Within hybrid DFT (HSE06), MnSnS4 (P2/m) (remark: doubtful) is found to have a calculated energy gap of 0.4 eV.
La3YIn4O12 (Pm) was studied in DFT (PBEsol), where its compression modulus equals 155 GPa.
Within DFT (PBEsol), HfTi3Ge2C6 (P3m1) (remark: without LO-TO splitting) is found to have a top zone-centre optical mode of 750 cm⁻¹.
Within DFT (PBEsol), rhombohedral Ta2V3Co (R-3m) is found to have a mean atomic volume of 14 A^3/atom.
Within hybrid DFT (HSE06), rhombohedral Pb3Sn2S3Se2 (R3m) (remark: doubtful: the cells may differ in a second way, such as a distortion that only some of them made, so their differences needn't come from the stated change) is found to have a calculated energy gap of 0.3 eV.
Within DFT (r2SCAN), monoclinic YNaO2 (C2/m) is found to have a minimum optical phonon frequency ω_min at the Γ point (imaginary modes negative) of 135.3 cm⁻¹, an ε_∞ (isotropic average) of 3.349 and a zero-frequency electronic refractive index (directional average) of 1.830.
cubic Li6PO5I (F-43m) was studied in SevenNet-l3i5 (machine-learned potential) (remark: without LO-TO splitting), where its top zone-centre optical mode equals 946 cm⁻¹.
Within DFT (PBEsol), tetragonal TaNi (P4/nmm) (at the lattice parameters of TaPd) is found to have an intrinsic resistivity at 300 K of 24 μΩ-cm.
cubic BaGeF6 (Fm-3m) was studied in DFT (PBEsol), where its ΔH_f equals -3.1 eV/atom.
rhombohedral Mg4Te5O3 (R3) was studied in DFT (PBEsol), where its compression modulus equals 58 GPa.
Within AK13, monoclinic Cd2Zn4SOTe4 (C2) is found to have a calculated energy gap of 1.2 eV.
tetragonal Sc2PdZn (P4/mmm) was studied in optB88-vdW, where its DOS near E_F (about ±0.4 eV) equals 0.756 states/eV per atom.